- O on N's site near the interface of SiO2 on Si3N4, 2.4 Å into the amorphous Si3N4 from interface 2, at a site bonded to 3 Si: r²SCAN (remark: one site in one model; shallow levels aren't counted) lowest-formation-energy charge state across the whole amorphous Si3N4 band gap 1 e